When Pt2Mo-type VNi2 [Immm] (+4.5% uniaxial strain along [100]) is calculated with MEAM (force field), the E_strain is 13.34 meV atom⁻¹ and the σ (uniaxial, tension positive) is 7.637 GPa.

We ran PET-OMAD-S (machine-learned potential) on ZnTe [F-43m] (+2.4% biaxial strain in the (001) plane) and found that its E_strain is 5.998 meV atom⁻¹ and its average in-plane stress (tensile positive) is 1.410 GPa.

We ran CHGNet 0.3.0 (machine-learned potential) on the silver tantalum niobium oxide Ag₂TaNbO₆ [R3, rhombohedral] (+1.6% biaxial strain in the (11-20) plane) and found that its E_strain is 3.027 meV atom⁻¹ and its average in-plane stress (tensile positive) is 2.342 GPa.

When Sn₃STe₂ [P-3m1, trigonal] (+2% uniaxial strain along [0001]) is calculated with GGA-PBE, the E_strain is 1.600 meV atom⁻¹ and the σ (uniaxial, tension positive) is 0.898 GPa.

When ordered Hf₀.₅Ti₀.₅Si₂ [F222, orthorhombic] (+2% uniaxial strain along [001]) is calculated with MACE-MPA-0 (machine-learned potential), the E_strain is 5.836 meV atom⁻¹ and the σ (uniaxial, tension positive) is 6.063 GPa.

We ran rigid-ion Morse (force field) on Si₂GeO₆ [C2, monoclinic] (+3.6% biaxial strain in the (001) plane) and found that its E_strain is 7.685 meV atom⁻¹ and its average in-plane stress (tensile positive) is 2.360 GPa.

We ran GFN1-xTB (tight binding) on AlInPAs [P3m1, trigonal] (+4.5% uniaxial strain along [11-20], other dimensions held) and found that its E_strain is 12.59 meV atom⁻¹ and its σ (uniaxial, tension positive) is 3.745 GPa.

We ran SevenNet-0 (machine-learned potential) on WO3 [P4/nmm] (-3% biaxial strain in the (001) plane, other dimensions held) and found that its E_strain is 47.51 meV atom⁻¹ and its average in-plane stress (tensile positive) is -18.40 GPa.

We ran GGA-PBEsol on bcc Fe (+1.5% biaxial strain in the (111) plane) (remark: doubtful) and found that its E_strain is 6.488 meV atom⁻¹.

When Pt₂Ti₂GeSi [Pmn2₁, orthorhombic] (-0.5% uniaxial strain along [010]) is calculated with GGA-PBEsol, the E_strain is 0.254 meV atom⁻¹ and the σ (uniaxial, tension positive) is -0.969 GPa.

When the potassium telluride K₂Te₃ [Pnma, orthorhombic] (+0.75% biaxial strain in the (001) plane) is calculated with GGA-PBE, the E_strain is 0.357 meV atom⁻¹ and the average in-plane stress (tensile positive) is 0.180 GPa.

We ran PET-MAD-S 1.6 (machine-learned potential) on ordered Sn₀.₅Si₀.₅C [P-4m2, tetragonal] (+0.8% uniaxial strain along [100]) and found that its E_strain is 0.803 meV atom⁻¹ and its σ (uniaxial, tension positive) is 2.547 GPa.

When Sn₂OF₂ [C2/m, monoclinic] (-1% biaxial strain in the (001) plane) is calculated with rev-vdW-DF2, the E_strain is 0.695 meV atom⁻¹ and the average in-plane stress (tensile positive) is -0.330 GPa.

We ran PET-OMat-S (machine-learned potential) on intermetallic Ru₂Ni₂CuAl₅ [P2/m, monoclinic] (-1.2% uniaxial strain along [001]) and found that its E_strain is 0.991 meV atom⁻¹ and its σ (uniaxial, tension positive) is -2.062 GPa.

We ran PET-OMAD-S (machine-learned potential) on intermetallic Sc₂In [P6₃/mmc, hexagonal] (-3.6% biaxial strain in the (10-10) plane, other dimensions held) and found that its E_strain is 29.57 meV atom⁻¹ and its average in-plane stress (tensile positive) is -6.490 GPa.

When intermetallic LaCu₃Pt₂ [P6/mmm, hexagonal] (+1.6% uniaxial strain along [1-100], other dimensions held) is calculated with PET-OMat-S (machine-learned potential), the E_strain is 2.388 meV atom⁻¹ and the σ (uniaxial, tension positive) is 2.714 GPa.